Calculated properties

Compound & Space group & System & Method & Remark & Result \\
\hline
Ag-Cu-Al compound AgCuAl$_4$ & P4/mcc, no. 124 & in the IrCuAl$_4$ lattice & PBEsol & - & average nearest-neighbor distance ⟨d$_{NN}$⟩ 2.519 Å; Ag-site bond length averaged over the 10 nearest neighbours 2.678 Å \\
yttrium silver arsenide (YAgAs) & P6$_3$/mmc, no. 194 & - & HSE06 & - & volume 20.9 Å³/atom \\
rock-salt HfN & Fm-3m & +5.4% shear strain between [110] and [001] & LAK & - & DOS near E$_F$ (about ±0.2 eV) 0.287 states/eV per atom; mean magnitude of the group velocity on the Fermi surface 11.08 10⁵ m/s; shear stress 6.481 GPa \\
MgGa$_2$S$_4$ (magnesium gallium sulfide) & P-42m, no. 111 & - & SOGGA & - & ε$_s$ 8.6 \\
Cs$_2$MgI$_2$Cl$_2$ & I4/mmm, no. 139 & - & PBEsol & doubtful & hole effective mass (harmonic mean over directions) 0.957 m0 \\
chalcopyrite zinc silicon nitride & - & under biaxial strain of +1% in the (110) plane & PET-OMat-S (machine-learned potential) & - & strain-induced change in total energy 2.581 meV per atom; average in-plane normal stress (+ tensile, − compressive) 3.902 GPa \\
VPdNi & P-6m2 & - & r²SCAN+rVV10 & - & enthalpy of formation -0.12 eV per atom \\
lutetium gallium telluride (LuGaTe$_3$) & Cmc2$_1$, no. 36 & - & BEEF-vdW & - & hole effective mass (harmonic mean over directions) 0.341 m0 \\
TaInS2 & P-6m2 & -1.2% uniaxial strain along [0001] & r2SCAN & - & volume 20.7 Å³/atom \\
K$_2$NaLiCu$_4$Se$_4$ & C2/m, no. 12 & - & PBEsol+D3 & doubtful: it includes the strain energy of another functional's geometry & alloy formation enthalpy from the P-3m1 parent compounds KNaCu$_2$Se$_2$ and KLiCu$_2$Se$_2$ 19.25 meV per atom \\
CdZn3Te4 & R3m & - & HSE06 & - & calculated energy band gap 1.83 eV \\
Hf-Ru compound Hf$_4$Ru & I4/m, no. 87 & - & r2SCAN & - & volume 20.0 Å³/atom \\
platinum nickel silicide (PtNi$_2$Si) & I4/mcm, no. 140 & - & PBEsol & - & phonon-limited basal-plane resistivity at 300 K 15.89 μΩ cm; phonon resistivity ρ$_{ph}$ parallel to c at T = 300 K 29.86 μΩ cm; total EPC strength λ 0.084; mean free path l$_e$ of conduction electrons at 300 K 16.53 nm \\
GaPOS$_3$ & P1, no. 1 & under uniaxial strain of -2.4% in the [001] direction & r2SCAN & - & softest optical mode frequency at q = 0 (negative if unstable) 97.39 cm⁻¹; mean electronic dielectric constant ε$_∞$ 4.474; directionally averaged long-wavelength refractive index 2.115 \\
Zr-Ir-Pd compound Zr$_6$IrPd & I4/mmm, no. 139 & in the Ti$_6$IrPd lattice & rVV10 & - & calculated energy band gap 0.00 eV \\
Ba-Ag-In compound BaAg$_3$In & I4mm, no. 107 & - & HSE06 & - & calculated energy band gap 0.00 eV \\